Simulation summary

## Ir14PtAl3 (Cmmm), middle pair
r2SCAN results
density of states within about 0.4 eV of the Fermi level: 0.814 states/eV per atom
interaction energy of the pair (negative for attraction): -0.020 eV